First-principles data

compound  symmetry  functional  remark  relative total energy (Pnma phase taken as zero) [meV/atom]
SnSe  F-43m, cubic  RPBE  doubtful: it includes the strain energy of another functional's geometry  162.4
zinc-blende HgO  -  PBE+D4  -  116.0
cubic SrSnO3  Pm-3m  GGA-PBE  -  48.30
NiSi  F-43m, cubic  PET-OMat-S (machine-learned potential)  -  717.6
PtSi  Pm-3m, cubic  MACE-MPA-0 (machine-learned potential)  -  467.4
CsPbBr3  Amm2  SCAN  doubtful: it includes the strain energy of another functional's geometry  11.12
MoO3  Cmcm, orthorhombic  rev-vdW-DF2  -  17.36
CaH2  Fm-3m, cubic  revPBE  doubtful: it includes the strain energy of another functional's geometry  9.12